Simulation summary

## zinc beryllium sulfide (ZnBeS2) (space group I-42d, no. 122), temperature: 300, grain: 20, mass of: Be, mass: 65.4
Boltzmann equation in r²SCAN, with Be's mass set to 65.4 results
κl,avg (T = 300 K, grain size 20 nm, BTE/r2SCAN, mass of one species altered): 3.78 W/(m·K)

## In2CdGeN4 (space group I-42m, no. 121), temperature: 300, grain: 20, mass of: Ge, mass: 114.8
Boltzmann equation in r²SCAN+rVV10, with Ge's mass set to 114.8 results
κl,avg (T = 300 K, grain size 20 nm, BTE/r2SCAN, mass of one species altered): 6.55 W/(m·K)

## BeSiO3 (space group R-3c, no. 167), temperature: 300, grain: 20, mass of: Be, mass: 1.0
Boltzmann equation in r²SCAN, with Be's mass set to 1 results
κl,avg (T = 300 K, grain size 20 nm, BTE/r2SCAN, mass of one species altered): 8.18 W/(m·K)

## 2H delafossite copper(I) aluminate, temperature: 300, grain: 20, mass of: Cu, mass: 107.9
Boltzmann equation in r²SCAN, with Cu's mass set to 107.9 results
κl,avg (T = 300 K, grain size 20 nm, BTE/r2SCAN, mass of one species altered): 14.80 W/(m·K)

## calcite-type aluminium orthoborate (space group R-3c, no. 167), temperature: 300, grain: 20, mass of: Al, mass: 58.9
Boltzmann equation in r²SCAN, with Al's mass set to 58.9 results
κl,avg (T = 300 K, grain size 20 nm, BTE/r2SCAN, mass of one species altered): 9.46 W/(m·K)

## andalusite (Al2SiO5), temperature: 300, grain: 20, mass of: Al, mass: 9.0
Boltzmann equation in r²SCAN, with Al's mass set to 9 results
κl,avg (T = 300 K, grain size 20 nm, BTE/r2SCAN, mass of one species altered): 5.12 W/(m·K)